r2SCAN+U predicts that Ag2ZnFeF7 weberite has a fluorine 2p occupation number per atom of 5.7 and a barycentre of the filled part of the F 2p band referenced to the valence band edge Ev of -4.47 eV. r2SCAN gives Sc3SbO7 in Cmcm a scandium 3d occupation number per atom of 1.1, a barycentre of the filled part of the Sc 3d band referenced to the valence band edge Ev of -2.63 eV, an antimony 5s occupation number per atom of 0.6, a barycentre of the filled part of the Sb 5s band referenced to the valence band edge Ev of -8.25 eV, an antimony 5p occupation number per atom of 1.0 and a barycentre of the filled part of the Sb 5p band referenced to the valence band edge Ev of -5.10 eV. r2SCAN+rVV10 gives RbHgCdBr5 in C2/c, monoclinic a bromine 4p occupation number per atom of 5.6 and a barycentre of the filled part of the Br 4p band referenced to the valence band edge Ev of -1.24 eV. r2SCAN predicts that Co9Si4B2 in I-42m has a cobalt 3d occupation number per atom of 7.9, a barycentre of the filled part of the Co 3d band referenced to the Fermi energy of -2.31 eV, a silicon 3p occupation number per atom of 2.9, a barycentre of the filled part of the Si 3p band referenced to the Fermi energy of -4.63 eV, a boron 2p occupation number per atom of 2.7 and a barycentre of the filled part of the B 2p band referenced to the Fermi energy of -5.32 eV. r2SCAN predicts that Sc8FeGa2 in C2/m, monoclinic has a gallium 4p occupation number per atom of 3.0 and a barycentre of the filled part of the Ga 4p band referenced to the Fermi energy of -2.05 eV. r2SCAN+rVV10 predicts that LaAgPoS in R-3m has a lanthanum 5d occupation number per atom of 1.8, a lanthanum 4f occupation number per atom of 0.2, a barycentre of the filled part of the La 4f band referenced to the valence band edge Ev of -1.85 eV, a silver 4d occupation number per atom of 9.9, a barycentre of the filled part of the Ag 4d band referenced to the valence band edge Ev of -3.86 eV and a polonium 6p occupation number per atom of 4.7. r2SCAN gives Mg5In8Sn in I-4 a tin 5p occupation number per atom of 2.3 and a barycentre of the filled part of the Sn 5p band referenced to the Fermi energy of -3.37 eV. r2SCAN+rVV10 gives Rb(NH3)2Br in C2/c, monoclinic a rubidium 4p occupation number per atom of 6.0, a barycentre of the filled part of the Rb 4p band referenced to the valence band edge Ev of -9.09 eV, a nitrogen 2p occupation number per atom of 4.4, a barycentre of the filled part of the N 2p band referenced to the valence band edge Ev of -3.84 eV, a hydrogen 1s occupation number per atom of 0.5 and a barycentre of the filled part of the H 1s band referenced to the valence band edge Ev of -5.67 eV. r2SCAN+rVV10 predicts that C12H34N2Nd2O26P4 in P-1 has a nitrogen 2p occupation number per atom of 3.1, a barycentre of the filled part of the N 2p band referenced to the valence band edge Ev of -6.49 eV, a hydrogen 1s occupation number per atom of 0.5, a barycentre of the filled part of the H 1s band referenced to the valence band edge Ev of -5.67 eV, a neodymium 5d occupation number per atom of 1.1 and a barycentre of the filled part of the Nd 5d band referenced to the valence band edge Ev of -3.71 eV. r2SCAN gives Zn2Sn3O8 in C2/m, monoclinic a zinc 3d occupation number per atom of 10, a barycentre of the filled part of the Zn 3d band referenced to the valence band edge Ev of -4.20 eV, a tin 5s occupation number per atom of 0.7, a barycentre of the filled part of the Sn 5s band referenced to the valence band edge Ev of -6.40 eV, a tin 5p occupation number per atom of 0.9 and a barycentre of the filled part of the Sn 5p band referenced to the valence band edge Ev of -3.80 eV. r2SCAN+U gives K2CoSiO4 in Pca21 a potassium 3p occupation number per atom of 6.0, a barycentre of the filled part of the K 3p band referenced to the valence band edge Ev of -12.96 eV, a cobalt 3d occupation number per atom of 7.2, a barycentre of the filled part of the Co 3d band referenced to the valence band edge Ev of -2.50 eV, a silicon 3p occupation number per atom of 0.9 and a barycentre of the filled part of the Si 3p band referenced to the valence band edge Ev of -4.44 eV. r2SCAN predicts that YNi2As2 in I4/mmm, tetragonal has an yttrium 4d occupation number per atom of 2.2, a barycentre of the filled part of the Y 4d band referenced to the Fermi energy of -3.28 eV, a nickel 3d occupation number per atom of 8.9, a barycentre of the filled part of the Ni 3d band referenced to the Fermi energy of -2.25 eV, an arsenic 4s occupation number per atom of 1.6 and a barycentre of the filled part of the As 4s band referenced to the Fermi energy of -12.58 eV. r2SCAN gives YSc2MgAu4 in R-3m, rhombohedral an yttrium 4d occupation number per atom of 2.2, a barycentre of the filled part of the Y 4d band referenced to the Fermi energy of -2.66 eV, a scandium 3d occupation number per atom of 1.9, a barycentre of the filled part of the Sc 3d band referenced to the Fermi energy of -2.38 eV, a gold 5d occupation number per atom of 9.6 and a barycentre of the filled part of the Au 5d band referenced to the Fermi energy of -5.17 eV. r2SCAN gives Y4MgAg2Au in R-3m, rhombohedral an yttrium 4d occupation number per atom of 2.2, a barycentre of the filled part of the Y 4d band referenced to the Fermi energy of -1.83 eV, a silver 4d occupation number per atom of 9.7, a barycentre of the filled part of the Ag 4d band referenced to the Fermi energy of -5.13 eV, a gold 5d occupation number per atom of 9.5 and a barycentre of the filled part of the Au 5d band referenced to the Fermi energy of -5.19 eV. r2SCAN+rVV10 gives PtHBr in Ama2, orthorhombic a platinum 5d occupation number per atom of 8.8, a barycentre of the filled part of the Pt 5d band referenced to the valence band edge Ev of -2.25 eV, a hydrogen 1s occupation number per atom of 1.0, a barycentre of the filled part of the H 1s band referenced to the valence band edge Ev of -6.32 eV, a bromine 4p occupation number per atom of 5.3 and a barycentre of the filled part of the Br 4p band referenced to the valence band edge Ev of -2.85 eV. r2SCAN predicts that CuGa2AsSe2 in I-4m2, tetragonal has a copper 3d occupation number per atom of 9.8, a barycentre of the filled part of the Cu 3d band referenced to the valence band edge Ev of -1.87 eV, a gallium 4s occupation number per atom of 1.1, a barycentre of the filled part of the Ga 4s band referenced to the valence band edge Ev of -7.69 eV, a gallium 4p occupation number per atom of 1.7 and an arsenic 4s occupation number per atom of 1.4.